Simulation summary

Calculations on tetragonal intermetallic Ba9Ga4(110) (I4/m, tetragonal) (9.4 Å thick film) with PBEsol yield a theoretical electronic band gap of 0.00 eV. With PET-OMat-S+D3(BJ) (machine-learned potential), we obtain for tetragonal SnCs2Br4I2(100) (I4/mmm, tetragonal) (11.9 Å thick film) a surface energy γ of 0.16 J m⁻². With r2SCAN, we obtain for P substituting for C (next to 1 H) in ZnC4H2O4 (C2/c) (12.5% P) a theoretical widest DOS gap near the Fermi level E_F of 1.435 eV and a theoretical gap between the highest occupied and lowest unoccupied levels of 1.257 eV. With r2SCAN+D4, we obtain for cubic intermetallic Ca3Cu4Ga4(100) (I-43m, cubic) (11.2 Å thick film) a DOS near E_F (about ±0.2 eV) of 0.626 states/eV per atom. With mBEEF, we obtain for trigonal intermetallic Mg4Rh2Ag3(10-10) (P-3m1, trigonal) (3.8 Å thick film) (remark: doubtful: it includes the strain energy of another functional's geometry) a surface energy γ of 1.27 J m⁻². With AM05, we obtain for tetragonal Zn4Cd2SnO8 (zinc cadmium tin oxide) (I4/mmm, tetragonal) a formation energy from the elements of -1.27 eV per atom. Calculations on a neutral Ta vacancy (3-fold site) in Ta4B3Sn (P63/mmc) (48-atom cell) with r2SCAN yield an average outward relaxation of the first-neighbor shell around the defect of -0.033 Å and a largest displacement of a host atom of 0.044 Å. With r2SCAN, we obtain for a neutral oxygen vacancy (site 5 of 5) in triclinic NiSe2V2O10 (P-1, triclinic) (30-atom simulation cell) a net spin magnetisation per cell of 6 μB and a maximum site-projected spin moment of 1.654 μB. Calculations on a neutral antimony vacancy (site 2 of 6) in triclinic Al3In4AsSb6 (P1, triclinic) (28-atom simulation cell) with r2SCAN yield an average outward relaxation of the first-neighbor shell around the defect of -0.234 Å and a largest displacement of a host atom of 0.731 Å. With MACE-MPA-0 (machine-learned potential), we obtain for a gallium-on-cobalt substitution (10-fold site) in orthorhombic NiCo2Ge2 (nickel cobalt germanide) (Pmma, orthorhombic) (on 1 of 12 sublattice sites) a substitution energy E_sub of 0.53 eV. Calculations on rhombohedral intermetallic FeIr2Pd (R-3m, rhombohedral) with PBEsol yield a softest optical mode frequency at q = 0 (negative if unstable) of 69.83 cm-1. With MACE-MPA-0 (machine-learned potential), we obtain for a neutral oxygen interstitial in trigonal KGeO6I (P312, trigonal) (27-atom host supercell, chemical potentials taken from the elemental phases) a defect formation enthalpy ΔH_f of 1.39 eV.